{"compound": "In3MgLa2Sr2", "space_group": "R3m", "method": "PET-MAD-S 1.6 (machine-learned potential)", "Voigt–Reuss–Hill shear modulus [GPa]": 19.03, "aggregate Young's modulus Y (VRH) [GPa]": 48.73, "max. Γ phonon freq. (computed cell) [cm^-1]": 174.0, "La4MgIn3–Sr4MgIn3 mixing energy (R-3m endmembers as reference) [meV atom⁻¹]": 2.455, "VRH Poisson's ratio": 0.280, "longitudinal wave velocity of the polycrystalline aggregate [km s⁻¹]": 3.422}